Computed values

Compound	Symmetry	Method	Heat of formation [eV/atom]	measured
Pt$_{3}$Cu$_{5}$	P$\bar{6}$m2, No. 187	r²SCAN	0.04	-
Au$_{6}$BSi$_{2}$	P$\bar{6}$2m, No. 189	PBE	0.26	-
silica	I4$_{1}$/amd, No. 141	PBEsol	-2.76	SiO2 (alpha quartz, P3121): formation enthalpy = -910.94 kJ/mol
Ca$_{6}$PBiCl$_{6}$	P4/mmm, No. 123	PBEsol	-1.92	-